First-principles data

1. ordered In0.2Al0.8Sb0.2As0.8 (R3m), +1% biaxial strain in the (11-20) plane: LDA energy relative to the unstrained structure 2.097 meV per atom, ⟨σ∥⟩ (tension positive) 1.357 GPa
2. SrSi2-type barium silicide, +2% biaxial strain in the (111) plane: LDA energy relative to the unstrained structure 8.064 meV per atom, ⟨σ∥⟩ (tension positive) 2.584 GPa